Computed values

Task: estimate the DFT-r2SCAN result for an O atom (bonded to 2 In and 2 Zn; 3.28 Å from the defect) at an O vacancy holding one H (charge -1; as H on metal; the missing O was bonded to 1 In and 3 Zn; nearest metals In at 1.4 Å, Zn at 1.8 Å, Zn at 2.1 Å, Zn at 2.7 Å and Zn at 3.3 Å) in amorphous indium-zinc oxide (1:3 In:Zn) (remark: not checked against measurements; a learned potential made the glass; it may ionize in a larger cell; metals trap two of the electrons, and in HSE06 such forms are almost never as stable as charge +1; without the cell's charged background, about 0.2 eV higher per unit of positive charge; with the core hole its sign may differ).
Answer: initial-state O 1s core-level shift (CLS) from the mean O binding energy in the defect-free film -0.05 eV and initial-state O 1s core-level shift (CLS) from the same atom's binding energy in the pristine structure 0.04 eV

Task: estimate the DFT-r2SCAN result for an O atom (bonded to 3 In and 1 Ga; 3.36 Å from the defect) at interstitial H (charge +1; as a hydroxyl; nearest metals In at 2.4 Å, In at 2.8 Å, Zn at 2.8 Å, In at 2.8 Å and In at 2.9 Å) in amorphous In-Ga-Zn oxide (In:Ga:Zn = 3:1:1) (remark: not checked against measurements; a learned potential made the glass; without the cell's charged background, about 0.2 eV higher per unit of positive charge; with the core hole its sign may differ).
Answer: initial-state O 1s core-level shift (CLS) from the mean O binding energy in the defect-free film 0.46 eV and initial-state O 1s core-level shift (CLS) from the same atom's binding energy in the pristine structure 0.03 eV